bond cleavage in CH3CH2I* yielding C2H5* and I* on the (0001) facet of Ru after preadsorption of 1.9 C5H4Et per nm² (1.59 nm² of surface per periodic cell) was studied in r2SCAN+rVV10//rev-vdW-DF2 (remark: the same calculation in rev-vdW-DF2 missed its lab check on clean surfaces' barriers; the clean surface's cell may differ in width; further bonds break past the saddle), where its transition-state energy relative to that on the clean surface, both referenced to the gas phase equals 0.31 eV.
Within rev-vdW-DF2, Mo(CH2CHCHCH2)3* → Mo(CH2CHCHCH2)2(CH2CHCCH2)* + H* on Mo(110) precovered with 11.4 H/nm² (1.75 nm² of surface per periodic cell) (remark: this method missed its lab check on clean surfaces' barriers; the clean surface was searched harder than the layer) is found to have a transition-state energy relative to that on the clean surface, both referenced to the gas phase of 3.10 eV.